[HSE06] gallium nitride, Ca substituting for Ga next to Ca substituting for Ga (CaGa–CaGa), charge -1, spin 1/2, about Cs symmetry, nucleus: Ga with 4 N at 1.91 to 1.94 Å, 1.91 Å from the atom with the most spin, mean of 2 alike: nuclear quadrupole coupling constant (NQCC) of gallium-69 = 12.2 MHz, asymmetry parameter η = 0.38, Voronoi spin population of the atom = -0.006 electrons, net s-electron spin within the atom's projector augmented-wave sphere = -0.006 electrons, integrated p spin density inside the atomic PAW sphere = -0.013 electrons, d-projected spin magnetization within the atom's PAW sphere = 0.010 electrons